Calculated properties

Within r2SCAN, the (110) surface of MnPd2Sn [Fm-3m] (8.9 Å film) is found to have an E_surf of 1.09 J/m².
Within PBEsol, the (110) Pt3RhV2 surface [Pmm2] (slab thickness = 4.4 Å) is found to have an E_surf of 2.15 J/m².
Within PBEsol, the (110) surface of Lu2ZrO5 [Cmcm] (7.6 Å film) is found to have an E_surf of 0.87 J/m².
Within HISS, the (100) BeGeN2 surface [Pna2_1] (slab thickness = 7.7 Å) (remark: doubtful: it includes the strain energy of another functional's geometry) is found to have an E_surf of 2.27 J/m².
the (100) Pb2SeSn2Te3 surface [C2/m] (slab thickness = 7.3 Å) was studied in PET-MAD-S 1.6 (machine-learned potential), where its E_surf equals 0.58 J/m².
Within MACE-MPA-0 (machine-learned potential), the (100) surface of AlGa2N3 [Cmc21] (4.7 Å film) is found to have an E_surf of 1.68 J/m².
The (010) surface of Fe2Rh2Pt5 [Fmmm] (11.4 Å film) was studied in PBEsol, where its E_surf equals 2.22 J/m².
Within r2SCAN+rVV10, the (010) MoNiRu surface [P2_1/m] (slab thickness = 10.6 Å) (remark: doubtful: it includes the strain energy of another functional's geometry) is found to have an E_surf of 3.01 J/m².
The (100) surface of Mg2CdZn2Te5 [I-4m2] (8.9 Å film) was studied in TM (remark: doubtful: it includes the strain energy of another functional's geometry), where its E_surf equals 0.34 J/m².
The (11-20) surface of Ca2MgIn6 [P-3m1] (9.6 Å film) was studied in PET-OMat-S (machine-learned potential), where its E_surf equals 0.53 J/m².
Within HSE06, the (100) surface of La6ZnIn [I4/mmm] (10.6 Å film) (remark: doubtful: it includes the strain energy of another functional's geometry) is found to have an E_surf of 0.68 J/m².
Within vdW-DF2, the (100) surface of Ba4ZnO [Cmcm] (10.2 Å film) (remark: doubtful: it includes the strain energy of another functional's geometry) is found to have an E_surf of 0.49 J/m².
the (11-20) BrCsF6 surface [R-3m] (slab thickness = 8.6 Å) was studied in PBEsol, where its E_surf equals 0.09 J/m².
the (110) CoFe surface [Pm-3m] (slab thickness = 9.9 Å) was studied in r2SCAN, where its E_surf equals 2.68 J/m².
Within PET-OMat-S (machine-learned potential), the (100) Ag2SnTe3 surface [Cmc2_1] (slab thickness = 13.5 Å) is found to have an E_surf of 0.12 J/m².
the (001) AgInSr3 surface [Cmcm] (slab thickness = 5.6 Å) was studied in r2SCAN+D3(BJ)-ATM, where its E_surf equals 0.57 J/m².
the (010) Ga2InPSb2 surface [Cm] (slab thickness = 6.4 Å) was studied in PET-OMAD-S (machine-learned potential), where its E_surf equals 0.53 J/m².
Within PBEsol, the (100) BeCN2 surface [I-4m2] (slab thickness = 14.8 Å) is found to have an E_surf of 0.49 J/m².
the (110) NbSc2Zn surface [P4/mmm] (slab thickness = 4.3 Å) was studied in HSE03 (remark: doubtful: it includes the strain energy of another functional's geometry), where its E_surf equals 1.27 J/m².
the (11-20) Al3CuNi surface [R3m] (slab thickness = 5.5 Å) was studied in HSE06 (remark: doubtful: it includes the strain energy of another functional's geometry), where its E_surf equals 1.39 J/m².
Within PBEsol, the (001) Ni2PdSn4 surface [C2/m] (slab thickness = 10.1 Å) is found to have an E_surf of 1.12 J/m².
Within PET-OMat-S (machine-learned potential), the (110) CrMo4W4 surface [Fmmm] (slab thickness = 8.0 Å) is found to have an E_surf of 3.21 J/m².
Within HSE06, the (10-10) surface of MnGe [P6/mmm] (11.6 Å film) (remark: doubtful: it includes the strain energy of another functional's geometry) is found to have an E_surf of 0.75 J/m².
the (110) CuPt surface [Pmc2_1] (slab thickness = 11.4 Å) was studied in r2SCAN+SOC (remark: doubtful: it includes the strain energy of another functional's geometry), where its E_surf equals 2.00 J/m².
The (10-10) surface of Nb2IrAl3 [P63/mmc] (8.9 Å film) was studied in r2SCAN+SOC, where its E_surf equals 1.92 J/m².
Within r2SCAN, the (11-20) H6NiSr surface [R-3m] (slab thickness = 7.0 Å) is found to have an E_surf of 0.68 J/m².
the (010) N2Sc4Se3 surface [C2/m] (slab thickness = 5.5 Å) was studied in LDA (remark: doubtful: it includes the strain energy of another functional's geometry), where its E_surf equals 1.38 J/m².
Within PBEsol, the (10-10) Au3Rh2Zn4 surface [P-3m1] (slab thickness = 14.8 Å) is found to have an E_surf of 1.65 J/m².
Within PBEsol, the (110) Ca5Mg surface [P4/mmm] (slab thickness = 11.1 Å) is found to have an E_surf of 0.54 J/m².
Within SevenNet-0 (machine-learned potential), the (010) NiPY2 surface [Amm2] (slab thickness = 11.6 Å) is found to have an E_surf of 1.14 J/m².
Within r2SCAN, the (100) surface of LuScO3 [Pnma] (5.6 Å film) is found to have an E_surf of 1.53 J/m².
In the lab, Cu0.8Au0.2 (alloy) shows a mean surface energy of 1.16 J/m² (1123 K). the (110) AuCu4 surface [I4/mmm] (slab thickness = 5.8 Å) was studied in r2SCAN, where its E_surf equals 1.46 J/m².